First-principles data

zinc-blende InP in F-43m, complex of a P-site vacancy and an In-site vacancy, charge 0, atom: P with 3 In at 2.52 to 2.54 Å, 2.2 Å from the defect
functional: r2SCAN
P Bader charge q (ground state): -0.67 e
defect-induced change in the Bader charge on phosphorus: 0.15 e